| Formula | Space group | Functional | Computed E_gap [eV] | experiment |
|---|---|---|---|---|
| orthorhombic CaAl₂ThO₆ | Pmn2₁ | HSE06 | 7.02 | - |
| tetragonal Na₂BaNiO₄ | I4̄2m | r2SCAN+U | 1.01 | - |
| hexagonal Li₄BrF₃ | P6̄2c | HSE06 | 6.66 | - |
| orthorhombic Ca₃SnS₄ | Pmn2₁ | r2SCAN | 0.38 | - |
| trigonal SrIn₂Te₂Cl₂ | P3m1 | DD-r2SCANH with spin-orbit coupling | 2.30 | - |
| orthorhombic Pb₅O₄S | Pmmn | HSE06 | 1.70 | - |
| tetragonal Na₂CuPS₄ | I4̄2m | HSE06 | 2.31 | - |
| tetragonal Rb₂CoO₂ | I4/mmm | r2SCAN+rVV10 | 0.98 | - |
| tetragonal La₃MnPO₃Te | P4/nmm | HSE06 | 1.99 | - |
| orthorhombic rubidium metaphosphate (RbPO₃) | Cmc2₁ | HSE06 | 6.57 | - |
| monoclinic LiCdI₃ | Pm | HSE06 | 3.19 | - |
| orthorhombic Th₃NiRu₂ | Cmcm | r2SCAN | 0.00 | - |
| orthorhombic caesium dichloroiodide (CsICl₂) | Pnnm | HSE06 | 3.50 | - |
| chalcopyrite LiInTe2 | I-42d | HSE06 | 2.26 | band gap = 1.5 eV (tetragonal, direct) |
| Pb3PO2F7 | Amm2 | r2SCAN+rVV10 | 4.93 | - |
| orthorhombic KNaHg₂Cl₆ | Pmc2₁ | HSE06 | 3.65 | - |